First-principles data

Calculations on a short-circuited TiN(111)/Hf$_{0.5}$Zr$_{0.5}$O$_2$(001)/TiN(111) capacitor with a polar Pca2_1 film and Ti-terminated electrodes (8 cation planes thick, ordered alloy, rock-salt TiN strained to fit the film, abrupt single-domain model, polarization counted from cubic fluorite, with 1/2 O removed and 1/2 F added for each outermost cation at its top interface) with TASK on r2SCAN+rVV10 geometries (remark: not checked against measurements) yield a difference between the polarities in the two interfaces' mean electron barrier (polarized up minus down) of 0.22 eV.

Calculations on a shorted capacitor of polar (Pca21) ZrO2 (001) between Mo(110) electrodes (8 cation planes thick, bcc Mo strained to fit the film, abrupt single-domain model, polarization counted from cubic fluorite, with 1 O added for each outermost cation at its top interface) with LDA on r2SCAN+rVV10 geometries (remark: not checked against measurements) yield a difference between the polarities in the two interfaces' mean electron barrier (polarized up minus down) of -0.09 eV.